formula & case & functional & remark & base-10 logarithm of the per-bond Eyring rate in s⁻¹ at 80 °C and an etchant concentration of 1 mol L⁻¹ \\
\hline
aqueous Sc-O scission with HF as the etching species (Sc(OH)2(H2O)-OSc(OH)2(H2O) cluster for Sc2O3) & 3 added explicit waters, c(etchant) = 1 mol/L, via initial addition of the new group to the metal & PBE0-D3(BJ)/SMD//B3LYP-D4 & this method missed its lab check; the change with temperature is unreliable; the metal has fewer neighbors than in many solids, so may react far more easily than its film; the metal may hold too few waters; ωB97M-V's barriers on metals are below measured ones; forms with a further bridge, which can be much lower, were left out & 7.8 \\